DFT results

With DD-PBE0 on HSE06 geometries, we obtain for a complex of substitutional C on the N site and substitutional O on the N site in wurtzite aluminium nitride (P6_3mc) (charge -1, spin 1/2, about Cs symmetry, nucleus: N with 4 Al at 1.87 to 1.90 Å, 1.9 Å from the atom with the most spin, mean of 2 alike) (remark: this charge is never the stable one) a ¹⁴N Fermi contact hyperfine constant of 30.1 MHz, an axial part b of the ¹⁴N hyperfine interaction (A∥ = a_iso + 2b) of 1.92 MHz and a net unpaired spin inside the atomic Voronoi polyhedron of 0.052 electrons.
Calculations on a complex of substitutional Mn on the Ga site and substitutional Sc on the Ga site in wurtzite gallium(III) nitride (charge +2, spin 1, about Cs symmetry, nucleus: N with 1 Mn at 1.80 Å and 3 Ga at 2.04 Å, 1.8 Å from the atom with the most spin, mean of 2 alike) with r²SCAN on HSE06 geometries (remark: in a test radical the isotropic part was over 25% off the all-electron value) yield a ¹⁴N Fermi contact hyperfine constant of -1.40 MHz and an axial part b of the ¹⁴N hyperfine interaction (A∥ = a_iso + 2b) of -1.60 MHz.